DFT results

Formula & System & Functional & Remark & Result \\
\hline
amorphous Si₃N₄ with F and NH surface densities of 4.3 and 4.3 nm⁻², respectively & reaction Ru(PhEt)(Et-chd) → Ru(PhEt)* + Et-chd (Ru(PhEt)(Et-chd) = (1-ethyl-1,4-cyclohexadiene)(ethylbenzene)ruthenium), 1.16 nm² cell, gas at 10 Pa & transition-state theory on optB88-vdW//r²SCAN+rVV10 & r2SCAN+rVV10 missed its lab check on sticking probabilities; a higher saddle may lie on the way; a lower path may exist; an approximate top, which may be no true saddle; crowded by its periodic images; its edge-sharing tetrahedra may be unusually reactive; one patch of a glass that a learned potential made; the slab has a lower form & log10 of the net rate per site in s⁻¹, ignoring competing reactions (150 °C) -10.6; log10 of the net rate per site in s⁻¹, ignoring competing reactions (250 °C) -8.6; log10 of the net rate per site in s⁻¹, ignoring competing reactions (350 °C) -7.3; log10 of the net rate per site in s⁻¹, ignoring competing reactions (450 °C) -6.4 \\
non-crystalline SiO₂ with 4.1 surface OH groups per square nanometer & reaction O-[C6H15Si]* + Ru(EtCp)2 → O-Ru(EtCp)* + [C6H15Si]EtCp (Ru(EtCp)2 = bis(ethylcyclopentadienyl)ruthenium) at a full inhibitor layer of (tert-butyl)(dimethylamino)dimethylsilane (bound by SiMe2(tBu)(NMe2) + H* → SiC6H15* + C2H7N; 2.1 per nm²), 1.45 nm² cell, gas at 10 Pa & transition-state theory on optB88-vdW//r²SCAN+rVV10 & not checked against measurements; from a constrained structure, not a true saddle; one patch of a glass that a learned potential made; the final products' energy is unknown; the slab has a lower form; with estimated vibrations & log10 of the net rate per site in s⁻¹, ignoring competing reactions (150 °C) -64.5; log10 of the net rate per site in s⁻¹, ignoring competing reactions (250 °C) -52.9; log10 of the net rate per site in s⁻¹, ignoring competing reactions (350 °C) -44.9 \\
(0001) surface of wurtzite CoO bearing 5.7 bridging OH groups per square nanometre, representing cobalt native oxide & reaction MoCl5 → MoCl4* + Cl* at a full inhibitor layer of 3-hexyne (bound by hexyne + H* → C6H11*; 2.8 per nm²), less one molecule per cell,, 1.40 nm² cell, gas at 10 Pa & transition-state theory on HSE06-D3(BJ)//r²SCAN+rVV10 & not checked against measurements; a surface atom is drawn up, over an unknown barrier; the product can fall back, so it assumes a further step that takes 1 s; with estimated vibrations & log10 of the net rate per site in s⁻¹, ignoring competing reactions (250 °C) 4.1; log10 of the net rate per site in s⁻¹, ignoring competing reactions (400 °C) 4.1; log10 of the net rate per site in s⁻¹, ignoring competing reactions (550 °C) 4.0 \\
clean Cu(111) & reaction Cu-[C4H11Si]* + HfCl4 → Cu-HfCl3* + [C4H11Si]Cl at a full inhibitor layer of butylsilane (bound by SiH3(nBu) → SiC4H11* + ½ H2; 6.1 per nm²), 1.48 nm² cell, gas at 10 Pa & transition-state theory on rev-vdW-DF2//r²SCAN+rVV10 & not checked against measurements; a surface atom is drawn up, over an unknown barrier; from a constrained structure, not a true saddle; the final products' energy is unknown; with estimated vibrations & log10 of the net rate per site in s⁻¹, ignoring competing reactions (150 °C) -77.3; log10 of the net rate per site in s⁻¹, ignoring competing reactions (250 °C) -62.5; log10 of the net rate per site in s⁻¹, ignoring competing reactions (350 °C) -52.4 \\